Formula & System & Theory & Remark & E$_{a}$,rev [eV] \\
\hline
dimer-reconstructed Si(100)-(2×1) surface with each dimer atom capped by one Cl & etch step Cl(g) → Cl (on its neighbour Si), with none of the surface's bonds parted (the first reaction of Cl• near the Si-Si back bond of (*Si)2(*SiCl)SiCl; doped with As; As in place of a subsurface Si, two bonds from the site), simulation cell with a 1.18 nm² cross-section parallel to the surface & r2SCAN+rVV10 & this method missed its lab check on barriers; a lower path may exist; another bond may react more easily; semilocal DFT tends to lower or remove radicals' barriers; the etchant has already bound at the start; the product is barely a minimum; the saddle covers only part of the step; the saddle may be that of another motion & 0.02 \\